## EtOH adsorbed on amorphous SiO2 with 4.1 OH per nm², molecular adsorption, coverage 0.69 nm⁻²
rev-vdW-DF2//r²SCAN+rVV10 results
remark: the same calculation in r2SCAN+rVV10 missed its lab check; one small patch, and a learned potential made the glass; the surface is metastable, as it has a lower form
adsorption energy E_ads (negative = exothermic): -0.97 eV